Simulation summary

compound; symmetry; method; net magnetization [μB/atom]
Nb2Sc3N4S2; R-3m, rhombohedral; r2SCAN; 0.0